Simulation summary

Within r2SCAN, orthorhombic CoPtV in Cmcm is found to have a plasma frequency of 3.41 eV, a rms Fermi velocity of 2.58 ×10⁵ m/s, a resistivity times mean free path of 12.0 ×10⁻¹⁶ Ω m², a lowest plasma frequency of 1.81 eV, a highest plasma frequency of 4.46 eV and a resistivity times mean free path along best axis of 7.33 ×10⁻¹⁶ Ω m².

Within r2SCAN, Y2MgAl2 in P4/mbm is found to have a plasma frequency of 3.33 eV, a rms Fermi velocity of 3.96 ×10⁵ m/s, a resistivity times mean free path of 18.6 ×10⁻¹⁶ Ω m², a lowest plasma frequency of 3.23 eV, a highest plasma frequency of 3.38 eV and a resistivity times mean free path along best axis of 18.3 ×10⁻¹⁶ Ω m².

Within r2SCAN, orthorhombic Ca6GaZn2 in Immm is found to have a plasma frequency of 2.41 eV, a rms Fermi velocity of 3.53 ×10⁵ m/s, a resistivity times mean free path of 32.9 ×10⁻¹⁶ Ω m², a lowest plasma frequency of 2.20 eV, a highest plasma frequency of 2.67 eV and a resistivity times mean free path along best axis of 27.0 ×10⁻¹⁶ Ω m².

triclinic Mo6NiTe8 in P1 was studied in r2SCAN, where its plasma frequency equals 0.74 eV, its rms Fermi velocity equals 1.64 ×10⁵ m/s, its resistivity times mean free path equals 160 ×10⁻¹⁶ Ω m², its lowest plasma frequency equals 0.51 eV, its highest plasma frequency equals 0.99 eV and its resistivity times mean free path along best axis equals 96.7 ×10⁻¹⁶ Ω m².